First-principles data

| Formula | Space group | Case | Functional | Result |
|---|---|---|---|---|
| cubic perovskite TiBaO$_{3}$ | - | (001) biaxial strain, ε = -0.8% | PET-OMat-S (machine-learned potential) | strain energy per atom 1.627 meV per atom; average in-plane normal stress (+ tensile, − compressive) -2.521 GPa |
| NbTaO$_{5}$ | Pm, monoclinic | (001) biaxial strain, ε = +1% | PET-OMat-S (machine-learned potential) | strain energy per atom 3.843 meV per atom; average in-plane normal stress (+ tensile, − compressive) 4.263 GPa |
| tetragonal WO$_{3}$ | P4/ncc, tetragonal | uniaxial strain ∥ [110]: +3%, transverse dimensions constant | DFT (PBEsol) | strain energy per atom 12.26 meV per atom; axial stress under uniaxial loading (tensile positive) 9.852 GPa |
| GeSb$_{2}$Te$_{4}$ | - | 2D sheet, strained +1% along both in-plane axes | DFT (PBE) | strain energy per atom 1.238 meV per atom; average in-plane stress (tensile positive) 1.041 N/m |